r2SCAN run on KLiSeO3 [Cmc21] finished: net magnetic moment μ = 0.0 μ_B/atom